Calculated properties

An O atom (bonded to 1 In, 1 Ga and 2 Zn at 1.84 to 2.14 Å) in amorphous InGaZnO4 (defect-free, quenched sample 6) was studied in r²SCAN with semicore states (remark: such values missed their lab check; a learned potential made the glass; the sign means little, as η is near 1), where its C_Q(¹⁷O) equals 2.39 MHz.